At the transition-state theory on r2SCAN+rVV10 level, the reaction Si-N + H2 → Si-H + H-N of one molecule with one Si-N bond in glassy Si<sub>3</sub>N<sub>4</sub> (attack at the Si of one SiN4 unit, 1.74 Å bond taken as typical, leaving N shared by 3 Si at 109° and 130° to this bond) (remark: not checked against measurements; a learned potential made the glass; the attacked bond doesn't fully break; no tunnelling or back reaction) shows a log₁₀(k<sub>0</sub>/s⁻¹) at 900 °C, with the zero-point term absorbed into the prefactor k<sub>0</sub> of 12.6. At the rev-vdW-DF2//r2SCAN+rVV10 level, the reaction O-H* + Si2Cl6 → O-Si(SiCl3)Cl2* + HCl (first ligand exchange; SiCl3 = trichlorosilyl) on amorphous InGaZnO<sub>4</sub> with 6.9 OH/nm² (A = 1.16 nm² per surface cell) (remark: not checked against measurements; one patch of a glass that a learned potential made) shows a reaction energy after desorption of the gaseous product, relative to the separated reactants of -0.75 eV, a reaction energy ΔE, separated reactants → separated products, at the most favorable site found of -0.89 eV, a reaction energy ΔE, separated reactants → adsorbed products (before desorption) of -1.13 eV and a desorption energy of the gaseous product of 0.38 eV. At the rev-vdW-DF2 level, O adsorbed on free-standing single-layer 2H-MoS<sub>2</sub> (remark: not checked against measurements) shows a binding energy of the free neutral atom to the sheet (positive if bound) of 3.65 eV. According to r2SCAN+rVV10, the reaction Al-N + HF → Al-F + H-N of one molecule with one Al-N bond in glassy AlN (at one 2.04 Å bond picked for a low transition state, with the attacked Al bonded to 4 N, and the leaving N to 4 Al at angles of 87°, 114° and 116° to the bond, before the molecule comes) (remark: a learned potential made the glass) has a partial charge of the attacked aluminum from Bader analysis of 2.39 e and a Bader charge of the leaving nitrogen of -2.38 e. At the CCSD(T)//ωB97X-D3(BJ) level, the gas-phase dissociative electron attachment e⁻ + C2F5CN → C2F5 + CN⁻ (parent molecule: pentafluoropropionitrile) (remark: not checked against measurements) shows a thermochemical onset at 0 K of 0.87 eV. At the RPBE//rev-vdW-DF2 level, the reaction SiI2N(C(CH3)(NCH(CH3)2))(CH(CH3)2)* → iPr-amd* + SiI2* on Si-terminated CoSi2(111) (iPr-amd: N,N'-diisopropylacetamidinate) (remark: not checked against measurements) shows a reaction energy with each species adsorbed separately of -0.21 eV. According to RPBE//r2SCAN+rVV10, the reaction Ni* + 2 Cl* + PMe3(g) → NiCl2(PMe3)(g) at the added Ni atom (originally bonded to 4 Cl) on NiCl<sub>2</sub> (10-14) with one NiCl<sub>2</sub> unit added (surface area of 1.44 nm² per cell) (remark: not checked against measurements; a structure isn't fully relaxed; another spin state is close in energy; its electronic state is in doubt) has a net reaction energy per atom removed of -1.15 eV. According to r2SCAN on r2SCAN+rVV10 geometries, a vacuum-separated ZrO<sub>2</sub> (001) slab containing 6 cation planes and constructed from the non-centrosymmetric orthorhombic structure (space group Pca2_1) (polar c axis, 1 O replaced by 2 F apiece on each surface per 27 Å² cell, faces labeled by the as-cut polarization) (remark: not checked against measurements; the film left that phase as it relaxed, and what it became depends on the search) has an area-normalized excess energy ΔE/2A (average of both faces, relative to the crystal and free HF and H<sub>2</sub>O at 0 K) of -0.257 J/m2, an energy measured from bulk monoclinic (P21/c) and reservoirs of free HF and H<sub>2</sub>O at 0 K of -21.3 meV per cation and an electron potential energy in vacuum outside the positive polar surface minus that outside the negative one of 0.00 eV. According to HISS, a peroxide O-O bond arising from self-trapping of holes (net charge +2) in the amorphous In<sub>2</sub>O<sub>3</sub> network (on atoms within a few Å of an O site at the VBM, initial O–In bond lengths 2.05, 2.07 and 2.08 Å, E<sub>F</sub> at the CBM, relative to the pristine film) (remark: a learned potential made the glass; not checked against measurements, and a related check on crystals missed; one site in one model; includes a lasting rearrangement of the glass) has a defect formation energy, q = +2 of 3.26 eV. According to LDA on r2SCAN+rVV10 geometries, a vacancy on the O sublattice at the 180° ferroelectric domain wall on (010) in polar orthorhombic (Pca2₁) HfO<sub>2</sub> (with the tetragonal pattern reversed and the polar layers in register, which is locally Pbca, charge +2, defect at (0.25, 0.25, 0.25) of the non-polar parent's cell, 4-fold O site, one defect per 53 Å² of wall, wall moving with oxygen staying in its cation tetrahedron) (remark: not checked against measurements) has a domain-wall motion barrier without the defect, for the same wall area of 1.975 eV. At the r2SCAN+rVV10 level, one H2O molecule in porous organosilicate glass (SiCOH) with two methyl groups to three Si (modelled as Si27C18O45H54) (at one cell's lowest site, centred 2.43 Å from the nearest atom of the undisturbed glass, closest contact H to O 1.93 Å) (remark: not checked against measurements; the glass is a bond-switching model) shows an insertion energy (from the gas phase, negative when bound) of -0.53 eV and a change in zero-point energy on dissolution of 0.09 eV. At the ωB97M-V/C-PCM//B3LYP-D4 level, the aqueous cleavage of the Si-O bond of Si(OH)2(O⁻)-OSiH3 (a cluster model of SiO2 in an alkali) by F⁻ (3 added explicit waters, c(etchant) = 1 mol/L, along the associative path) (remark: this method missed its lab check; the change with temperature is unreliable; continuum solvation is poor at so high a charge) shows a log10(k<sub>Eyring</sub>/s⁻¹) per bond at 80 °C with 1 mol/L etchant of 3.9. At the r²SCAN level, a Ga atom (bonded to 4 O; 2.77 Å from the defect) at interstitial H (charge +1; as a hydroxyl; nearest metals Ga at 2.5 Å, Ga at 2.7 Å, In at 2.7 Å, In at 2.7 Å and Ga at 2.8 Å) in a-In-Ga-O (cation ratio In:Ga = 1:1) (remark: not checked against measurements; a learned potential made the glass; without the cell's charged background, about 0.2 eV higher per unit of positive charge; with the core hole its sign may differ) shows a Ga 1s binding energy shift in the initial-state approximation, relative to the Ga mean in the pristine film of 0.11 eV and a Ga 1s binding energy shift in the initial-state approximation, relative to the same atom without the defect of 0.04 eV. According to HSE06-D3(BJ)//r2SCAN+rVV10, the reaction Mo(CO)6 → Mo(CO)5* + CO at a full inhibitor layer of butyltrihydroxysilane (bound by Si(nBu)(OH)3 + H* → SiC4H11O2* + H2O; 2.8 per nm²), less one molecule per cell, on amorphous SiO<sub>2</sub> with 4.1 OH/nm² (A = 1.45 nm² per cell) (remark: not checked against measurements; one patch of a glass that a learned potential made; the separated products may be too high; the slab has a lower form) has an overall energy change of reaction from isolated reactants to isolated products of 0.46 eV. At the rev-vdW-DF2 level, cyclo-CH<sub>2</sub>CH<sub>2</sub>CH<sub>2</sub>CH<sub>2</sub>CHCH adsorbed on Ir(211) shows a change in zero-point energy upon adsorption of -0.03 eV, a total net Bader charge summed over the adsorbate atoms of -0.04 e, an adsorption-induced work function shift Δφ for a surface area of 1.09 nm² per adsorbate of -0.82 eV and a maximum harmonic vibrational wavenumber of the adsorbate of 3010 cm^-1. At the PBE0-D3(BJ)//ωB97X-D3(BJ) level, the gas-phase dissociation BH(OEt) → BH + OEt (remark: not checked against measurements; a structure keeps a stray imaginary mode) shows a BDE at 0 K of 5.25 eV. At the PBE0-D3(BJ)//ωB97X-D3(BJ) level, the gas-phase dissociative electron attachment e⁻ + Y(MeCp) → Y + MeCp⁻ (remark: not checked against measurements; a ground state's spin is unsure; an atom's spin-orbit lowering may be too small) shows a thermochemical onset at 0 K of 2.34 eV. According to LAK on r2SCAN geometries, heavily aluminum-doped 3C-SiC (F-43m, doping concentration 3.0×10²¹ cm⁻³, 6.25% Si-site substitution) (periodic neutral impurities, r2SCAN lattice of the undoped host, spin-orbit coupling neglected) (remark: not checked against measurements) has a Fermi energy below the valence band edge for jellium doping of the pure host to the same hole density of 0.265 eV. According to r²SCAN, an H atom (neighbours Ga at 1.62 Å (which has 3 O); nearest O at 2.58 and 2.60 Å) at an O vacancy holding one H (charge 0; as H on metal; the missing O was bonded to 1 In and 3 Ga; nearest metals Ga at 1.7 Å, In at 2.2 Å, Ga at 2.3 Å, Ga at 2.4 Å and Ga at 3.0 Å) in amorphous In-Ga-Zn oxide (In:Ga:Zn = 1:3:2) (remark: a learned potential made the glass; this form is never the stable one in HSE06) has a s contribution to the local spin moment in the PAW sphere of 0.024 electrons. According to r2SCAN+rVV10, one Nb atom on free-standing pristine monolayer 1H-MoTe2 (at the transition state for passing through) (remark: the top is a crossing of two electronic states) has a magnitude of z relative to the sheet midplane of 2.41 Å, a Bader charge on the Nb atom of 0.85 e, a minimum Nb–Mo distance of 2.58 Å, a minimum Nb–Te distance of 2.58 Å and an E<sub>def</sub> of the sheet of 3.21 eV. At the ωB97M-V//ωB97X-D3(BJ) level, gaseous NiHF (name: fluorohydridonickel) (remark: not a one-electron transition, so may not be a spectrum's first strong band) shows an E(cation, rearranged minimum) − E(cation, neutral geometry) of -3.85 eV. According to r²SCAN, β-phase Ga<sub>2</sub>O<sub>3</sub> (C2/m) at a doping level of 3.2×10²¹ cm⁻³ (Zr substituting for 8.33% of the Ga atoms) (ordered neutral dopants, site CN = 6 (O neighbors), undoped-host lattice (r2SCAN), w/o SOC) (remark: not checked against measurements) has a Bloch character of the unfolded band at the Fermi energy of 63 %, a projection of the band onto Zr atoms at the Fermi surface of 21 % and a Fermi-surface band character from the original atom on the dopant site, before substitution of 4.0 %. At the scalar-relativistic r2SCAN level, an isolated pair of neutral Ti and Ir atoms (lowest electronic state found, the interaction energy over the bare nuclei's repulsion) (remark: not checked against measurements) shows a screening function φ(0.7 Å) of 0.0195, a screening function φ(0.8 Å) of 0.0127 and a screening function φ(0.9 Å) of 0.00827. According to TASK on r2SCAN+rVV10 geometries, a shorted capacitor of monoclinic (P21/c) HfO2 (001) between Ti-ended TiN(111) electrodes (8 cation planes thick, clamped to the polar phase's lattice, twofold axis a along the polar phase's long axis, rock-salt TiN strained to fit the film, abrupt single-domain model) (remark: the same calculation in HSE06 missed its lab check) has a Φ<sub>Bn</sub> averaged over both interfaces of 0.89 eV and a hole injection barrier averaged over the top and bottom electrodes of 4.55 eV.